| crystal | space group | system | functional | calculated band gap [eV] |
|---|---|---|---|---|
| Ta$_{4}$PdCu | #123 | - | HSE06 hybrid DFT | 0.00 |
| nickel digermanide | #12 | - | WC | 0.00 |
| Ga$_{6}$AlAsSb$_{6}$ | #44 | - | HSE06 hybrid DFT | 0.87 |
| Cr$_{4}$AgCdSe$_{8}$ | #216 | - | DFT (PBEsol) | 0.00 |
| Cd$_{2}$Hg$_{3}$S$_{5}$ | #160 | -2.4% uniaxial strain along [1-100] | HSE06 hybrid DFT | 0.89 |
| C22H32O4 | P-1 | - | HSE06+D3(BJ) | 4.06 |
| PtS$_{2}$Cl$_{6}$ | #2 | at 1 GPa | B3PW91 | 3.40 |
| MgLa4Ag2Zn | R-3m | +1% uniaxial strain along [0001], other dimensions held | r2SCAN+D3(BJ)-ATM | 0.00 |
| MoPd | #221 | - | optB88-vdW | 0.00 |
| GeSc$_{4}$Se$_{7}$ | #164 | +2.25% uniaxial strain along [11-20] | HSE06 hybrid DFT | 1.69 |
| GeCl3 | R-3 | at 2 GPa | GW (G0W0 from HSE06) | 6.81 |
| IrCoCu2Al6 | P-3m1 | P-3m1 ordering, 33% unlike pairs | HSE06 hybrid DFT | 0.00 |
| C$_{5}$H$_{5}$FIN | #11 | - | rVV10 | 1.90 |
| AlAsSSe$_{3}$ | #1 | - | TASK | 1.73 |
| MnP-type iridium monosilicide | - | +0.5% biaxial strain in the (001) plane | SCAN | 0.00 |
| C15 HfCo$_{2}$ | #227 | - | DFT (PBEsol) | 0.00 |